With r²SCAN, we obtain for Al2BeO4 in Fd-3m, cubic an electronic permittivity by r2SCAN of 2.99.
Calculations on Mn2AsP in R3m, rhombohedral with r²SCAN yield a volume of 21.0 Å³/atom.
Calculations on LiCsCl2 in P4/nmm, tetragonal with r²SCAN yield a reduction limit against Li of 0.00 V, a capacity for Li of the first step of oxidation of 85 mAh/g and a capacity for Li of the first step of reduction of 0 mAh/g.
With r²SCAN, we obtain for SrZnC2O6 in P-421m, tetragonal a density of 3.40 g/cm³, an energy above competing phases of 58 meV/atom and a cohesive energy of 5.51 eV/atom.
Calculations on K2MnTe2 in Ibam with r²SCAN yield a formation energy of -1.10 eV/atom.
Calculations on Co15Th2Br2 in P-3, trigonal with r²SCAN (remark: the magnetic order is undecided) yield a largest atomic moment of 2.00 μB, a magnetisation of 0.98 T, a size of the spin polarisation at Fermi level of 49 % and a lead of parallel spins over the best other order of 0.0 meV per magnetic atom.
With r²SCAN+U, we obtain for CrFeO3 in R-3, rhombohedral a magnetic moment of 0.40 μB/atom.
With r²SCAN, we obtain for CoBe2S3 in I-4m2, tetragonal a largest atomic moment of 2.19 μB, a magnetisation of 0.00 T and a lead of parallel spins over the best other order of -136 meV per magnetic atom.
With r²SCAN, we obtain for CaMgFeAs2 in P3m1 a largest atomic moment of 3.23 μB, a magnetisation of 0.00 T and a lead of parallel spins over the best other order of -129.3 meV per magnetic atom.
With r²SCAN, we obtain for Co2CsS2 in I4/mmm, tetragonal a density of 5.03 g/cm³, an energy above competing phases of 46 meV/atom, a cohesive energy of 3.93 eV/atom and a states at Fermi level of 0.45 per eV per atom.
Calculations on Mn3Cs2Te4 in Ibam, orthorhombic with r²SCAN yield a largest atomic moment of 4.35 μB, a magnetisation of 0.00 T and a lead of parallel spins over the best other order of -189 meV per magnetic atom.
With GGA-PBEsol, we obtain for Sc2CBr in P63/mmc (partner: Mg(0001)) a work of adhesion to Mg(0001) by PBEsol of 1.73 J/m².